(101)-oriented α-cristobalite SiO2 with a single-silanol surface concentration of 4.9 × 10¹⁴ cm⁻², N atom (in C6H18HfMgN3O; bonded to 2 C and Hf; one of 2 alike) of the adsorbed product of the step Mg-O-H* + Hf(NMe2)4 → Mg-O-Hf(NMe2)3* + HNMe2 (earlier: MgCp2 binds at O-H and loses Cp as CpH, then H2O replaces the grafted group's Cp with OH, releasing CpH), coverage 0.61 per nm² by r²SCAN+rVV10 (remark: the product may have lower forms) → N-C bond distance 1.45 Å, N-Hf bond distance 2.04 Å, Δz above the uppermost heavy atom of the adsorbate-free surface 4.7 Å
amorphous indium gallium zinc oxide with an atomic ratio of In:Ga:Zn = 1:3:6, In atom (neighbours O at 2.11, 2.14, 2.18, 2.22, 2.23 and 2.30 Å; nearest metal Zn at 3.13 Å; 2.89 Å from the defect) at interstitial H (charge +1; as a hydroxyl; nearest metals Ga at 2.3 Å, Zn at 2.5 Å, In at 2.6 Å, In at 2.9 Å and Ga at 2.9 Å) by HSE06 ΔSCF on r²SCAN geometries (remark: not checked against measurements; a learned potential made the glass; without the cell's charged background, about 0.2 eV higher per unit of positive charge) → In 3d XPS binding energy shift vs. the mean over In atoms in the defect-free film 0.13 eV
amorphous indium gallium zinc oxide with an atomic ratio of In:Ga:Zn = 10:1:1, In atom (bonded to 5 O and 1 H; to 5 O without the defect; 1.98 Å from the defect) at interstitial H (charge -1; as H on metal; nearest metals In at 1.9 Å, In at 2.0 Å, Ga at 2.8 Å, Ga at 3.0 Å and In at 3.1 Å) by LAK on r²SCAN geometries (remark: such values missed their lab check, which had only other elements; a learned potential made the glass; usually not the lowest form at this charge) → QCC C_Q for In-115 169 MHz
O vacancy occupied by a single H atom in amorphous In-Ga-Sn-O (In:Ga:Sn = 4:1:1), charge 0, with H bonded to In at 1.80 Å, In at 2.11 Å, and 2.49 Å from the nearest O by r2SCAN meta-GGA (remark: a learned potential made the glass) → Bader charge of H -0.42 e
amorphous InGaZnO4 with 6.9 OH per nm², reaction O-InCl2* + H2O → O-InCl(OH)* + HCl (co-reactant's ligand exchange; following O-H* + InCl3 → O-InCl2* + HCl; the grafted In is bonded to three O of the surface), 1.16 nm² cell by RPBE//r²SCAN+rVV10 (remark: not checked against measurements; one patch of a glass that a learned potential made) → pre-reaction adsorption energy, negative when bound -0.49 eV, ΔE_rxn from the separated reactants to the separated products 0.38 eV
pseudomorphic nickel on aluminum (111) by r²SCAN+rVV10 (remark: this method missed its lab check on wetting) → energy per atom to add ML 1, referenced to strain-free bulk metal (negative if wetting) 0.25 eV, incremental formation energy per atom of layer 2 vs. unstrained bulk metal 0.46 eV, incremental formation energy per atom of layer 3 vs. unstrained bulk metal 0.39 eV, formation energy of the first monolayer per unit area, from the bulk metal and the bare substrate 0.59 J m⁻², per-atom atomization energy of the first adsorbed monolayer, to free atoms and the bare substrate 4.59 eV, energy per film atom to move the first monolayer from on top of the substrate to just below its top layer -0.94 eV
β-SiC, Ba(C), charge +4 by HSE06 hybrid DFT (remark: from a small supercell, whose images affect the defect strongly) → isotropic on-site force constant of Ba 9.8 eV/Å²
gas-phase reaction BiCl2(NCO) → BiCl2 + NCO by a collision-limit estimate on ωB97M(2)//PBE0-D3(BJ) (remark: not checked against measurements) → common logarithm of an upper bound on the high-pressure-limit rate constant in s⁻¹ at 200 °C -14.0, common logarithm of an upper bound on the high-pressure-limit rate constant in s⁻¹ at 300 °C -8.4, common logarithm of an upper bound on the high-pressure-limit rate constant in s⁻¹ at 400 °C -4.4
an isolated pair of neutral Ar atoms, lowest electronic state found, head-on collision, by centre-of-mass energy by scalar-relativistic r²SCAN (remark: this method missed its lab check on noble gases' repulsion below 80 eV) → r_min(E = 1000 eV) 0.4555 Å, r_min(E = 3000 eV) 0.2935 Å
Cu(111) slab, initially bare, with Cl surface coverage of 1.5 atoms per square nanometre, 0.66 nm² cell by r²SCAN+rVV10 (remark: from a provisional projection) → avg. ICOHP (Cu–Cu back bonds, intact), before modification, surface Cu binding 1 added Cl -0.86 eV, mean ICOHP of remaining copper–copper back bonds after the modification at surface Cu attached to 1 added Cl -0.79 eV
amorphous In-Zn oxide (In:Zn = 1:1), Zn atom (bonded to 4 O; 3.98 Å from the defect) at an O vacancy (charge 0; the missing O was bonded to 4 In; nearest metals In at 1.7 Å, In at 2.2 Å, In at 2.3 Å, In at 2.6 Å and Zn at 3.1 Å) by LAK on r²SCAN geometries (remark: such values missed their lab check; a learned potential made the glass; includes a lasting rearrangement of the glass) → ⁶⁷Zn quadrupole coupling C_Q (eQV_zz/h) 19.1 MHz
ZrO2 in the polar orthorhombic Pca2_1 structure with Y replacing 6.25% and Si replacing 3.12% of the cations, charge-balanced by vacancies on 1.56% of the O sites, stress-free, one quasi-random Zr29Y2SiO63 cell, single domain, axis 1 the long one and 3 along the polarization as counted from fluorite by r2SCAN meta-GGA (remark: not checked against measurements; functionals disagree widely) → piezoelectric coefficient d33 -0.2 pm/V, d33,f with in-plane substrate clamping, along c -1.32 pm/V